{"formula": "MgSiP2", "sg": "Pna21", "case": "(010) surface, 8.1 Å film", "xc": "DFT (PBE)", "E_vac − E_VBM [eV]": 5.60}
{"formula": "InAlN2", "sg": "R-3m", "xc": "HSE06@PBE", "calculated largest eigenvalue gap in the neighborhood of the Fermi level [eV]": 3.124, "calculated energy of the lowest unoccupied state relative to the highest occupied state [eV]": 3.124, "measured": "Al0.5In0.5N (alloy, wurtzite, P63mc): optical gap 2.56 eV (film, sputtered on sapphire, degenerate n-type 10^20-10^21 cm-3, Burstein-Moss shifted)"}
{"formula": "diamond-cubic Ge (001) surface", "sg": "Fd-3m", "case": "d_slab = 5.8 Å, hydrogen termination", "xc": "hybrid DFT (HSE06)", "calculated band gap [eV]": 2.65}
{"formula": "Al3CuNiIr", "sg": "P4mm", "xc": "MACE-MPA-0 (machine-learned potential)", "ΔH_f [eV per atom]": -0.60}
{"formula": "SnZrS2TeSe", "case": "sheet", "xc": "DFT (r2SCAN)", "remark": "doubtful: it includes the strain energy of another functional's geometry", "ΔH_f [eV per atom]": -0.92}
{"formula": "Zn2STe (11-20) surface", "sg": "R3m", "case": "film thickness 6.1 Å", "xc": "DFT (PBEsol)", "γ_surf [J m-2]": 0.33}
{"formula": "SnSeS", "sg": "Imma", "case": "neutral missing S atom (v_S), 24-atom supercell, elemental reference states", "xc": "DFT (r2SCAN)", "formation enthalpy [eV]": 1.69}
{"formula": "Au3AgIn", "sg": "P3m1", "case": "(11-20) surface, 6.9 Å film", "xc": "DFT (PBE)", "work function φ [eV]": 4.58}